* a-In–Ga–Zn–O with cation ratio In:Ga:Zn = 1:2:1, Ga atom (bonded to 4 O; 2.38 Å from the defect) at an O vacancy holding two H (charge +2; as one H on metal and a hydroxyl; the missing O was bonded to 2 Ga and 1 Zn; nearest metals Ga at 1.7 Å, Zn at 2.1 Å, Ga at 2.9 Å, Ga at 3.1 Å and Zn at 3.3 Å): r2SCAN (remark: not checked against measurements; a learned potential made the glass; includes a lasting rearrangement of the glass; without the cell's charged background, about 0.2 eV higher per unit of positive charge; with the core hole its sign may differ) initial-state Ga 1s binding energy relative to the average for gallium in the defect-free film -0.01 eV, Ga 1s BE shift (initial state only, same atom, defective minus pristine) 0.16 eV
* non-crystalline In-Ga oxide of metal composition In:Ga = 1:1, Ga atom (bonded to 4 O; 3.91 Å from the defect) at an O vacancy holding one H (charge -1; as H on metal; the missing O was bonded to 1 In and 2 Ga; nearest metals Ga at 1.6 Å, Ga at 1.6 Å, In at 2.3 Å, In at 3.4 Å and Ga at 3.6 Å): r2SCAN (remark: not checked against measurements; a learned potential made the glass; metals trap two of the electrons, and in HSE06 such forms are almost never as stable as charge +1; without the cell's charged background, about 0.2 eV higher per unit of positive charge; with the core hole its sign may differ) initial-state Ga 1s binding energy relative to the average for gallium in the defect-free film 0.04 eV, Ga 1s BE shift (initial state only, same atom, defective minus pristine) 0.01 eV
* amorphous Ga2O3, Ga atom (bonded to 4 O; 3.53 Å from the defect) at an O vacancy (charge +2; the missing O was bonded to 3 Ga; nearest metals Ga at 1.6 Å, Ga at 2.1 Å, Ga at 2.2 Å, Ga at 3.1 Å and Ga at 3.3 Å): r2SCAN (remark: not checked against measurements; a learned potential made the glass; includes a lasting rearrangement of the glass; without the cell's charged background, about 0.2 eV higher per unit of positive charge; with the core hole its sign may differ) initial-state Ga 1s binding energy relative to the average for gallium in the defect-free film 0.18 eV, Ga 1s BE shift (initial state only, same atom, defective minus pristine) -0.29 eV
* amorphous In-Ga oxide (In:Ga = 1:5), Ga atom (neighbours O at 1.84, 1.87 and 1.87 Å; H at 1.54 Å; nearest metal Ga at 3.13 Å; 1.54 Å from the defect) at an O vacancy holding two H (charge 0; as two H on metals; the missing O was bonded to 1 In and 2 Ga; nearest metals Ga at 2.0 Å, In at 2.0 Å, Ga at 2.4 Å, Ga at 3.0 Å and Ga at 3.2 Å): r2SCAN (remark: not checked against measurements; a learned potential made the glass; with the core hole its sign may differ) initial-state Ga 1s binding energy relative to the average for gallium in the defect-free film 0.23 eV, Ga 1s BE shift (initial state only, same atom, defective minus pristine) 0.01 eV
* non-crystalline Ga-Zn oxide of metal composition Ga:Zn = 1:5, Ga atom (bonded to 4 O; 3.41 Å from the defect) at an O vacancy (charge 0; the missing O was bonded to 2 Ga and 1 Zn; nearest metals Ga at 1.5 Å, Ga at 1.5 Å, Zn at 2.1 Å, Zn at 3.0 Å and Zn at 3.4 Å): r2SCAN (remark: not checked against measurements; a learned potential made the glass; with the core hole its sign may differ) initial-state Ga 1s binding energy relative to the average for gallium in the defect-free film 0.05 eV, Ga 1s BE shift (initial state only, same atom, defective minus pristine) 0.03 eV
* a-In–Ga–Zn–O with cation ratio In:Ga:Zn = 1:4:1, Ga atom (bonded to 4 O; 2.98 Å from the defect) at interstitial H (charge -1; as H on metal; nearest metals In at 1.9 Å, In at 2.1 Å, Ga at 2.8 Å, In at 3.0 Å and Ga at 3.0 Å): r2SCAN (remark: not checked against measurements; a learned potential made the glass; usually not the lowest form at this charge; without the cell's charged background, about 0.2 eV higher per unit of positive charge; with the core hole its sign may differ) initial-state Ga 1s binding energy relative to the average for gallium in the defect-free film -0.27 eV, Ga 1s BE shift (initial state only, same atom, defective minus pristine) -0.07 eV
* amorphous Ga-Zn oxide (Ga:Zn = 1:1), Ga atom (bonded to 5 O; to 4 O without the defect; 3.56 Å from the defect) at interstitial H (charge -1; as H on metal; nearest metals Zn at 1.6 Å, Zn at 1.7 Å, Ga at 2.8 Å, Ga at 3.3 Å and Zn at 3.4 Å): r2SCAN (remark: not checked against measurements; a learned potential made the glass; usually not the lowest form at this charge; includes a lasting rearrangement of the glass; without the cell's charged background, about 0.2 eV higher per unit of positive charge; with the core hole its sign may differ) initial-state Ga 1s binding energy relative to the average for gallium in the defect-free film -0.43 eV, Ga 1s BE shift (initial state only, same atom, defective minus pristine) -0.01 eV
* a-In–Ga–Zn–O with cation ratio In:Ga:Zn = 1:3:2, Ga atom (bonded to 4 O; to 5 O without the defect; 2.43 Å from the defect) at an O vacancy (charge +2; the missing O was bonded to 1 In, 2 Ga and 1 Zn; nearest metals In at 2.0 Å, Ga at 2.3 Å, Zn at 2.4 Å, Ga at 2.4 Å and In at 2.7 Å): r2SCAN (remark: not checked against measurements; a learned potential made the glass; includes a lasting rearrangement of the glass; without the cell's charged background, about 0.2 eV higher per unit of positive charge; with the core hole its sign may differ) initial-state Ga 1s binding energy relative to the average for gallium in the defect-free film 0.20 eV, Ga 1s BE shift (initial state only, same atom, defective minus pristine) 0.26 eV
* low-density a-InGaZnO4 (ρ = 5.24 g/cm³), Ga atom (bonded to 4 O; 3.31 Å from the defect) at interstitial H (charge +1; as a hydroxyl; nearest metals Zn at 2.5 Å, Zn at 2.6 Å, Ga at 3.3 Å, Zn at 3.4 Å and In at 3.4 Å): r2SCAN (remark: not checked against measurements; a learned potential made the glass; includes a lasting rearrangement of the glass; without the cell's charged background, about 0.2 eV higher per unit of positive charge; with the core hole its sign may differ) initial-state Ga 1s binding energy relative to the average for gallium in the defect-free film 0.11 eV, Ga 1s BE shift (initial state only, same atom, defective minus pristine) -0.05 eV
* non-crystalline In-Ga oxide of metal composition In:Ga = 1:2, Ga atom (bonded to 4 O; 3.61 Å from the defect) at an O vacancy holding one H (charge -1; as H on metal; the missing O was bonded to 3 Ga; nearest metals Ga at 1.9 Å, Ga at 2.1 Å, Ga at 2.4 Å, Ga at 2.7 Å and Ga at 3.4 Å): r2SCAN (remark: not checked against measurements; a learned potential made the glass; it may ionize in a larger cell; metals trap two of the electrons, and in HSE06 such forms are almost never as stable as charge +1; without the cell's charged background, about 0.2 eV higher per unit of positive charge; with the core hole its sign may differ) initial-state Ga 1s binding energy relative to the average for gallium in the defect-free film -0.01 eV, Ga 1s BE shift (initial state only, same atom, defective minus pristine) -0.16 eV
* a-In–Ga–Zn–O with cation ratio In:Ga:Zn = 2:3:1, Ga atom (bonded to 4 O; 3.69 Å from the defect) at an O vacancy holding one H (charge -1; as H on metal; the missing O was bonded to 1 In, 2 Ga and 1 Zn; nearest metals Zn at 1.6 Å, Ga at 2.0 Å, Ga at 2.1 Å, In at 2.5 Å and Ga at 2.9 Å): r2SCAN (remark: not checked against measurements; a learned potential made the glass; it may ionize in a larger cell; metals trap two of the electrons, and in HSE06 such forms are almost never as stable as charge +1; without the cell's charged background, about 0.2 eV higher per unit of positive charge; with the core hole its sign may differ) initial-state Ga 1s binding energy relative to the average for gallium in the defect-free film -0.22 eV, Ga 1s BE shift (initial state only, same atom, defective minus pristine) 0.07 eV
* a-In–Ga–Zn–O with cation ratio In:Ga:Zn = 1:3:6, Ga atom (bonded to 5 O; 3.53 Å from the defect) at an O vacancy holding one H (charge -1; as H on metal; the missing O was bonded to 1 In, 1 Ga and 2 Zn; nearest metals Zn at 1.5 Å, Ga at 1.7 Å, Zn at 2.0 Å, In at 2.6 Å and Ga at 3.5 Å): r2SCAN (remark: not checked against measurements; a learned potential made the glass; metals trap two of the electrons, and in HSE06 such forms are almost never as stable as charge +1; without the cell's charged background, about 0.2 eV higher per unit of positive charge; with the core hole its sign may differ) initial-state Ga 1s binding energy relative to the average for gallium in the defect-free film 0.20 eV, Ga 1s BE shift (initial state only, same atom, defective minus pristine) -0.31 eV